The reaction P=O + H2 → P(H)-OH of one molecule with one P=O bond in Si$_{32}$P$_{4}$O$_{74}$ supercell representing PSG with Si/P = 8 (at one 1.45 Å bond picked as typical, with the attacked P bonded to O at 1.45, O at 1.55, O at 1.58 and O at 1.58 Å, and the double bond's O to 1 P) was studied in transition-state theory on r²SCAN+rVV10 (remark: not checked against measurements; the glass is a bond-switching model; may be several orders of magnitude too high; no tunnelling or back reaction), where its log10 of the rate constant in s⁻¹ (once the molecule is beside the bond, 25 °C) equals -28.3 and its log10 of the rate per bond in s⁻¹ (in equilibrium with the gas at 1 bar, 25 °C) equals -31.2.